DFT results

Within r2SCAN+rVV10, CoCp(CO)2 adsorbed on Ru(0001), with a full layer of H in fcc hollows (coverage 0.99 per nm², intact) is found to have a closest-contact distance between adsorbate H and surface Ru atoms not bonded to each other of 3.14 Å.